r2SCAN meta-GGA predicts that Y$_2$Mg$_7$ (space group Cmcm) has a states at the Fermi level of 0.59 per eV per atom.